Computed values

| Compound | Space group | Functional | Computed E_gap [eV] |
|---|---|---|---|
| KMnBr2Cl | P4/mmm | HSE06 | 4.61 |
| GeAs4Se7 | P-3m1 | HSE06 | 0.74 |
| Na2ZnTiO4 | I-4 | r2SCAN | 4.03 |
| GaTeI | Pmn21 | HSE06 | 2.27 |
| Mg2CrV3S8 | R-3m | HSE06 | 1.91 |
| V3Mn2Co | P4/mmm | r2SCAN | 0.00 |
| Bi2Cr3O8 | P63mc | HSE06 | 0.31 |
| AcAsO3 | P21/m | HSE06 | 4.24 |